{"compound": "FeTi3V2(PO4)6", "space_group": "R3", "method": "r2SCAN+U", "site moments (Fe) [μB]": 3.47}
{"compound": "ZrCu2Al2 intermetallic", "space_group": "I4/mmm", "method": "r2SCAN meta-GGA", "plasma frequency [eV]": 5.20, "rms Fermi velocity [×10⁵ m/s]": 5.91, "resistivity times mean free path [×10⁻¹⁶ Ω m²]": 11.4, "lowest plasma frequency [eV]": 4.66, "highest plasma frequency [eV]": 5.45, "resistivity times mean free path along best axis [×10⁻¹⁶ Ω m²]": 11.0}
{"compound": "C7H8ClNO6", "space_group": "P-1", "method": "r2SCAN+rVV10", "elastic constant (C24) [GPa]": 1.7, "elastic constant (C25) [GPa]": -1.8, "elastic constant (C26) [GPa]": 9.8, "elastic constant (C34) [GPa]": -2.4, "elastic constant (C35) [GPa]": -3.0, "elastic constant (C36) [GPa]": 3.3}
{"compound": "CdRbPO4", "space_group": "P21/m", "method": "r2SCAN shifted to the HSE06 gap", "refractive index at long wavelengths": 1.64, "electronic permittivity": 2.69, "refractive index at 589 nm": 1.66, "birefringence at long wavelengths": 0.036, "birefringence at 589 nm": 0.038, "Abbe number": 60}
{"compound": "praseodymium nickel germanide PrNi2Ge2", "space_group": "I4/mmm", "method": "r2SCAN meta-GGA", "unscreened plasma energy of free electrons [eV]": 4.78, "least unscreened plasma energy over polarisations [eV]": 4.37, "lowest plasmon [eV]": 16.01, "sunlight absorbed by an opaque piece [%]": 47, "daylight through a 10 nm film [%]": 40, "width of hyperbolic range [eV]": 0.00}
{"compound": "NbKCsSe2S", "space_group": "C2/m", "method": "r2SCAN+rVV10", "nearest neighbours (Nb–S) [Å]": 2.37, "nearest neighbours (Nb–Se) [Å]": 2.40, "nearest neighbours (K–Se) [Å]": 3.28, "nearest neighbours (Cs–Se) [Å]": 3.60}
{"compound": "sodium bismuth indium sulfide NaBiIn4S8", "space_group": "R3m", "method": "r2SCAN+rVV10", "distance to the next valence band [eV]": 0.63}
{"compound": "europium zinc niobium oxide Eu3ZnNb2O9", "space_group": "P-3m1", "method": "r2SCAN meta-GGA", "distance to the next valence band of its spin [eV]": 0.00, "distance to the valence top of the other spin [eV]": 3.00}